monoclinic HfO2 (P21/c), Nb on Hf's site next to interstitial F, charge -1, spin 1/2, about C1 symmetry, nucleus: Nb with 7 O at 2.02 to 2.35 Å and 1 F at 2.50 Å, part of the defect and with the most spin; hybrid DFT (HSE06) (remark: not checked against measurements); ⁹³Nb NQCC: 81.1 MHz; η<sub>Q</sub>: 0.67